Computed values

ZrSn3S8 (space group P-3m1, #164), Se replacing S (site 4 of 4), 1 out of 24 by HSE06+D3(BJ) → computed widest gap near the Fermi level 1.869 eV, computed gap between filled and empty levels 1.869 eV
V3W2Mo3 (space group Immm), (010) surface, 6.5 Å film by PET-OMAD-S (machine-learned potential) → surface energy 3.1 J/m²
RhPt2ZnO6 (space group Cmmm, #65), Au replacing Pt, 1 out of 6 by HSE06 (remark: doubtful: the cell isn't fully relaxed) → substitution energy 2.8 eV
Rh8Co (space group I4/mmm, #139), (100)-oriented surface, film thickness 8.0 Å by MACE-MPA-0 (machine-learned potential) (remark: not the ground state) → surface energy 2.5 J/m²
Sc2Rh4Pt2B (space group I4/mmm), (101) surface, 18.4 Å film by PBEsol → work function 5.0 eV
Zr2Sn3Se10 (space group C2/m), sheet, 1 layer by r²SCAN+D3(BJ) → ionization potential 6.2 eV
Hf4Zr2CN5 (space group C2/m, #12), As replacing N (site 2 of 3), 1 out of 15 by HSE06 → density of states within about 0.4 eV of the Fermi level 0.236 states/eV per atom
Cu2Al2S2TeSe (space group Pm, #6) by HSE06 → density 4.340 g/cm³, mean distance to the nearest neighbour 2.348 Å, lattice constant a 6.749 Å, lattice constant b 7.919 Å, lattice constant c 6.829 Å, β of the conventional cell 108.7 °
IrAl5 (space group I4/mcm, #140) by optB88-vdW → density of states within about 0.4 eV of the Fermi level 0.315 states/eV per atom
ZrSnPt3Se10 (space group P3m1, #156), Br replacing Se (site 7 of 10), 1 out of 30 by vdW-DF2 → density of states within about 0.4 eV of the Fermi level 0.285 states/eV per atom
wolframite-type MgWO4, Ir replacing W, 1 out of 8 by LDA (remark: doubtful: differences from other cells or methods may come from unequal k-meshes, smearings or other settings) → largest spin moment on one atom 1.350 μB
TiNbCAs (space group P63mc, #186), neutral Nb-site vacancy, vs. pure elements, 32 atoms/cell by r2SCAN → defect formation energy 4.6 eV
Mn2Pt6Ni (space group Fmmm, #69) by PBEsol (remark: not the ground state; without LO-TO splitting) → top optical phonon 270 cm⁻¹
A15 Nb3Ge (space group Pm-3n, #223) by PBEsol → density of states within about 0.4 eV of the Fermi level 1.100 states/eV per atom
CaAgRhH6 (space group F-43m, #216), Ni replacing Rh, 1 out of 4 by LDA (remark: doubtful: it includes the strain energy of another functional's geometry) → substitution energy 1.7 eV
Co3Sn4 (space group R-3m, #166), (0001)-oriented surface, film thickness 8.8 Å by r2SCAN → mean distance to the nearest neighbour 2.515 Å, distance between the film's outermost nuclei 6.850 Å, shortest distance between two atoms 2.431 Å
ordered Sr0.375Ca0.625 (space group R-3m, #166), (11-20)-oriented surface, film thickness 8.0 Å by HSE06 (remark: doubtful: it includes the strain energy of another functional's geometry) → surface energy 0.4 J/m²
Zn7Se2Te5 (space group Cm, #8), Br replacing Te (site 5 of 5), 1 out of 15 by LDA (remark: doubtful: it includes the strain energy of another functional's geometry) → substitution energy 0.6 eV
Sr3Ca3V4O14 (space group Cmmm, #65) by PET-OMAD-S (machine-learned potential) → bulk modulus 165 GPa
PdGaAl (space group I4mm, #107) by r2SCAN → lattice constant a 3.344 Å, lattice constant c 8.036 Å
ScPdAu4 (space group C2/m, #12), (010)-oriented surface, film thickness 12.9 Å by HSE12s → work function 4.7 eV
Sr3Co2O4Cl2 (space group I4/mmm, #139), (101)-oriented surface, film thickness 3.8 Å by MACE-MPA-0 (machine-learned potential) → surface energy 0.6 J/m²
Ba5V5O14 (space group P-3m1, #164), As replacing O (2-fold site), 1 out of 14 by r2SCAN → net spin moment of the cell 6 μB, largest spin moment on one atom 1.798 μB
FeTeSe (space group P2/m), Br substituting for Se, 1 in 8 by HSEsol → net spin moment of the cell 1 μB, largest spin moment on one atom 0.484 μB
ZrPdSb (space group Pnma), (001) surface, 7.9 Å film by HSE06 → computed band gap 0.0 eV
TaVCo (space group P4/nbm, #125) by HSE06 → computed band gap 0.0 eV
Hg3Zn5S4Te4 (space group Pm), neutral S-on-Te antisite (site 3 of 4), 32-atom cell by HSE06 → computed widest gap near the Fermi level 0.673 eV, computed gap between filled and empty levels 0.673 eV
GdSnO (space group P4/nmm, #129), neutral Gd-site vacancy, periodic cell with 24 atoms by HSE06 → spin polarisation near the Fermi level -3.20 %, net spin moment of the cell 48.3 μB, largest spin moment on one atom 6.908 μB
HfTiAsP (space group P-6m2, #187) by TASK → density of states within about 0.4 eV of the Fermi level 0.323 states/eV per atom
WCrO4 (space group Cmmm, #65), (010)-oriented surface, film thickness 10.0 Å by PBEsol (remark: not the ground state) → density of states within about 0.2 eV of the Fermi level 0.372 states/eV per atom, spin polarisation near the Fermi level 8.24 %, largest spin moment on one atom 2.459 μB
LaPtSb (space group P63mc, #186), neutral La self-interstitial, vs. pure elements, 24 atoms/cell by HSE06 (remark: doubtful: it includes the strain energy of another functional's geometry) → defect formation energy 3.2 eV
ZrTi5C6 (space group C2/m, #12), (010)-oriented surface, film thickness 13.9 Å by HISS → work function 4.2 eV